PET-OMat-S (machine-learned potential) run on Hf2Ir2Co2InPb (P-4m2) finished: softest optical mode frequency at q = 0 (negative if unstable) = 80.56 1/cm
DFT-LDA run on potassium thallium indium antimonide (K2TlInSb2) (Cm) finished: softest optical mode frequency at q = 0 (negative if unstable) = 51.48 1/cm
r2SCAN meta-GGA run on AuCu3-type uranium trialuminide, under uniaxial strain of +0.75% in the [001] direction (remark: not the ground state; doubtful) finished: softest optical mode frequency at q = 0 (negative if unstable) = 165.0 1/cm
SevenNet-l3i5 (machine-learned potential) run on vanadium cobalt silicide (VCoSi) (F-43m) finished: softest optical mode frequency at q = 0 (negative if unstable) = 255.5 1/cm
SevenNet-0 (machine-learned potential) run on Cr-Ir compound Cr7Ir (P4/mmm) finished: softest optical mode frequency at q = 0 (negative if unstable) = 53.77 1/cm
SevenNet-l3i5 (machine-learned potential) run on calcium yttrium selenide (CaYSe2) (P4/mmm) finished: softest optical mode frequency at q = 0 (negative if unstable) = 65.59 1/cm
EAM (force field) run on Fe-Pt compound FePt5 (C2/m) finished: softest optical mode frequency at q = 0 (negative if unstable) = 73.63 1/cm
PET-OMat-S (machine-learned potential) run on Ni-Au-In compound Ni2AuIn2 (P3m1) finished: softest optical mode frequency at q = 0 (negative if unstable) = 80.06 1/cm